VAg₂LiS₄ in #121 by r2SCAN → nearest-neighbour bond length d(V–S) 2.16 Å, nearest-neighbour bond length d(Li–S) 2.50 Å, nearest-neighbour bond length d(Ag–S) 2.52 Å
V₂PbO₆ in #62 by r2SCAN → nearest-neighbour bond length d(V–O) 1.60 Å, nearest-neighbour bond length d(Pb–O) 2.58 Å
C₁₅H₉BrClF₄IO₃ in #2 by r2SCAN+rVV10 → nearest-neighbour bond length d(H–O) 0.99 Å, nearest-neighbour bond length d(C–H) 1.08 Å, nearest-neighbour bond length d(C–O) 1.22 Å, nearest-neighbour bond length d(C–F) 1.34 Å, C–C nearest-neighbor distance 1.38 Å, nearest-neighbour bond length d(C–Br) 1.89 Å
Rh₄ScLa₂P₃ in #115 by r2SCAN → nearest-neighbour bond length d(Rh–P) 2.40 Å, nearest-neighbour bond length d(Sc–Rh) 2.61 Å, nearest-neighbour bond length d(La–P) 3.09 Å
VYSe₄ in #2 by r2SCAN+rVV10 → nearest-neighbour bond length d(V–Se) 2.23 Å, nearest-neighbour bond length d(Y–Se) 2.85 Å
CoCu₂Rb₃Cl₉ in #164 by r2SCAN+U → nearest-neighbour bond length d(Cu–Cl) 2.42 Å, nearest-neighbour bond length d(Co–Cl) 2.44 Å, nearest-neighbour bond length d(Rb–Cl) 3.44 Å
AlNSeBr₃ in #14 by r2SCAN+rVV10 → nearest-neighbour bond length d(N–Se) 1.81 Å, nearest-neighbour bond length d(Al–N) 1.90 Å, nearest-neighbour bond length d(Al–Br) 2.27 Å
Pd₂SrSi₂ in #139 by r2SCAN → nearest-neighbour bond length d(Pd–Si) 2.48 Å, nearest-neighbour bond length d(Sr–Pd) 3.29 Å
La2Y3Ni2 in C2/m by r2SCAN → nearest-neighbour bond length d(Y–Ni) 2.76 Å, nearest-neighbour bond length d(La–Ni) 2.85 Å
Sn₂AgCuSc₂ in #156 by r2SCAN → nearest-neighbour bond length d(Cu–Sn) 2.67 Å, nearest-neighbour bond length d(Ag–Sn) 2.71 Å, nearest-neighbour bond length d(Sc–Cu) 2.84 Å, nearest-neighbour bond length d(Sc–Ag) 2.86 Å
Ta8Nb21 in I4/m by r2SCAN → Nb–Nb nearest-neighbor distance 2.85 Å, nearest-neighbour bond length d(Ta–Nb) 2.85 Å
Cd2Fe(PO4)2 in P-1 by r2SCAN+U → nearest-neighbour bond length d(P–O) 1.52 Å, nearest-neighbour bond length d(Fe–O) 2.00 Å, nearest-neighbour bond length d(Cd–O) 2.24 Å
Hg₂AsCl₂ in #12 by r2SCAN+rVV10 → As–As nearest-neighbor distance 2.40 Å, nearest-neighbour bond length d(Hg–Cl) 2.42 Å, nearest-neighbour bond length d(Hg–As) 2.49 Å
Sn₃InPd₄La₂ in #115 by r2SCAN → nearest-neighbour bond length d(Pd–Sn) 2.60 Å, nearest-neighbour bond length d(Pd–In) 2.70 Å, nearest-neighbour bond length d(La–Pd) 3.47 Å
BiAgMg₃ in #11 by r2SCAN → nearest-neighbour bond length d(Mg–Ag) 2.67 Å, nearest-neighbour bond length d(Mg–Bi) 3.02 Å
CuLa₂CsSeS₃ in #63 by r2SCAN+rVV10 → nearest-neighbour bond length d(Cu–S) 2.34 Å, nearest-neighbour bond length d(Cu–Se) 2.51 Å, nearest-neighbour bond length d(La–S) 2.86 Å, nearest-neighbour bond length d(Cs–Se) 3.47 Å
Fe₂₁Ti₂B₆ in #225 by r2SCAN → nearest-neighbour bond length d(Fe–B) 2.12 Å, Fe–Fe nearest-neighbor distance 2.36 Å, nearest-neighbour bond length d(Ti–Fe) 2.49 Å
Ba2MnPd3Sb4 in P-4m2 by r2SCAN+rVV10 → nearest-neighbour bond length d(Pd–Sb) 2.71 Å, nearest-neighbour bond length d(Mn–Sb) 2.76 Å, nearest-neighbour bond length d(Ba–Sb) 3.58 Å
EuPdCd in Pnma by r2SCAN → nearest-neighbour bond length d(Pd–Cd) 2.83 Å, nearest-neighbour bond length d(Eu–Pd) 3.13 Å
C₈H₈NO₉Pr in #2 by r2SCAN+rVV10 → nearest-neighbour bond length d(H–O) 0.97 Å, nearest-neighbour bond length d(N–H) 1.03 Å, nearest-neighbour bond length d(H–C) 1.08 Å, nearest-neighbour bond length d(C–O) 1.25 Å, C–C nearest-neighbor distance 1.37 Å, nearest-neighbour bond length d(Pr–O) 2.46 Å
Cu₂Fe₂Zr₃P₄ in #164 by r2SCAN → nearest-neighbour bond length d(Cu–P) 2.18 Å, nearest-neighbour bond length d(Fe–P) 2.25 Å, nearest-neighbour bond length d(Zr–P) 2.68 Å
La₂BaTe₃ in #164 by r2SCAN+rVV10 → nearest-neighbour bond length d(La–Te) 3.22 Å, nearest-neighbour bond length d(Ba–Te) 3.44 Å
LiAg5F6 in C2/m by r2SCAN → nearest-neighbour bond length d(Li–F) 2.04 Å, nearest-neighbour bond length d(Ag–F) 2.42 Å
Sn₄Pt₃NiBa₂ in #115 by r2SCAN → nearest-neighbour bond length d(Ni–Sn) 2.66 Å, nearest-neighbour bond length d(Pt–Sn) 2.66 Å, nearest-neighbour bond length d(Ba–Ni) 3.52 Å